Calculated properties

3R-ZrCl2 (R3m)
functional: r²SCAN+D4
density: 4.10 g/cc
decomposition energy (negative if stable): -92 meV/atom

trigonal CsPt2O3 (P-3m1)
functional: r²SCAN+rVV10
density: 8.81 g/cc
decomposition energy (negative if stable): 21 meV/atom
atomisation energy per atom: 4.48 eV per atom

α-quartz GeO2, spin polarisation off
functional: r2SCAN
density: 4.25 g/cc
atomisation energy per atom: 4.89 eV per atom
experiment: GeO2 (hexagonal, P3121): density = 4.25 g/cm³ (298 K), cohesive energy = 4.9094 eV per atom (0 K)

BaFe3(PO4)3 (Imma)
functional: r²SCAN+U
density: 4.12 g/cc
decomposition energy (negative if stable): -15 meV/atom

cubic Ce2Ni21B6 (Fm-3m)
functional: r2SCAN
density: 8.80 g/cc
decomposition energy (negative if stable): 11 meV/atom
atomisation energy per atom: 5.24 eV per atom
DOS(E_F): 0.75 per eV per atom

rhombohedral Mn2O3 (R-3)
functional: PBE
density: 5.18 g/cc
atomisation energy per atom: 5.07 eV per atom
experiment: Mn2O3 (Ia-3): cohesive energy = 2267.9 kJ/mol (298.15 K, atomisation enthalpy at 298 K); Mn2O3 (phase not stated): density = 5 g/cm³

tetragonal Th2Pt2In (P4/mbm)
functional: PBE
density: 13.22 g/cc
decomposition energy (negative if stable): -40 meV/atom
atomisation energy per atom: 6.29 eV per atom
DOS(E_F): 0.69 per eV per atom

Be18Al2C9N2 (R3m)
functional: r2SCAN
density: 2.61 g/cc
atomisation energy per atom: 5.39 eV per atom